Calculated properties

Within r2SCAN+rVV10, ordered BaTe0.5Se0.5 [#166] is found to have a bulk modulus of 36 GPa. Within r2SCAN meta-GGA, calciborite (CaB2O4) [#56] is found to have a bulk modulus of 119 GPa. Sn2Mn [#140] was studied in r2SCAN meta-GGA, where its bulk modulus equals 56 GPa. Within r2SCAN meta-GGA, Fe3CrB3 [#62] is found to have a bulk modulus of 237 GPa. Sn2Pb2RbCs3 [#5] was studied in r2SCAN+rVV10, where its bulk modulus equals 12 GPa. Within r2SCAN+rVV10, Hg5Pd3Te [#62] is found to have a bulk modulus of 89 GPa. Cr3O5 [C2/c] was studied in r2SCAN+U, where its bulk modulus equals 214 GPa. GaFeMnLaGe [#44] was studied in r2SCAN meta-GGA, where its bulk modulus equals 83 GPa. PtCo2 [#164] was studied in r2SCAN meta-GGA, where its bulk modulus equals 236 GPa. Ti5Mn2N8 [#139] was studied in r2SCAN meta-GGA, where its bulk modulus equals 241 GPa. VMoO5 [Pmn21] was studied in r2SCAN+rVV10, where its bulk modulus equals 109 GPa. Within r2SCAN+U, Sn4Fe3MnCd4Cu4O20 [#25] is found to have a bulk modulus of 155 GPa. Al2Be3C3 [#166] was studied in r2SCAN meta-GGA, where its bulk modulus equals 185 GPa. Within r2SCAN+U, Fe3WO6 [R-3] is found to have a bulk modulus of 143 GPa. Within r2SCAN meta-GGA, AlGaV5Ti [#65] is found to have a bulk modulus of 124 GPa. Within r2SCAN+rVV10, Sn2YO3F [#44] is found to have a bulk modulus of 61 GPa. Within r2SCAN meta-GGA, TcMn4Os3 [P-6m2] is found to have a bulk modulus of 210 GPa. Within r2SCAN meta-GGA, Ir16Sc6Si7 [#225] is found to have a bulk modulus of 237 GPa. MgGe2As2 [#141] was studied in r2SCAN meta-GGA, where its bulk modulus equals 59 GPa. Within r2SCAN+U, Mg2HfV2O6 [Pnma] is found to have a bulk modulus of 156 GPa. Within r2SCAN meta-GGA, V2SiO4 [#227] is found to have a bulk modulus of 207 GPa. Within r2SCAN meta-GGA, Pd4Ni [#166] is found to have a bulk modulus of 183 GPa. Within r2SCAN+rVV10, SbTeBr [#62] is found to have a bulk modulus of 21 GPa. Within r2SCAN+U+rVV10, GaSc4Fe6MnO18 [#14] is found to have a bulk modulus of 189 GPa.